First-principles data

Q: What does RPA@r2SCAN give for AgSc2CSn in P4/mmm?
A: The formation energy is -0.36 eV per atom.

Q: What does rev-vdW-DF2 give for AlSBr in P3m1?
A: The formation energy is -1.27 eV per atom.

Task: estimate the DFT-HSE06 result for monoclinic In₂Ga₃AlAs₆ in P2.
Answer: calculated band gap 1.14 eV

Q: What does rVV10 give for monoclinic ordered Al₀.₅Ga₀.₅S in Cm?
A: The formation energy is -0.91 eV per atom.